Simulation summary

We ran PBEsol on a random distribution of Ir on the Cu sublattice of CuAl2 in I4/mcm, no. 140 (Cu-site fraction 9%, overall site fraction 2.9/100) and found that its electronic density of states at the Fermi energy, N(EF) is 0.34 states/(eV atom).